zincblende GaAs, cobalt interstitial, charge +1, spin 1, about Td symmetry, nucleus: As with 4 Ga at 2.45 to 2.46 Å, 6.34 Å from the atom with the most spin, mean of 24 alike by r2SCAN on HSE06 geometries (remark: the isotropic part lacks core polarization; in a test radical the isotropic part was over 25% off the all-electron value) => A<sub>iso</sub>(⁷⁵As) 1.80 MHz, ⁷⁵As dipolar hyperfine coupling A<sub>dip</sub> (A∥ = A<sub>iso</sub> + 2A_dip) 0.34 MHz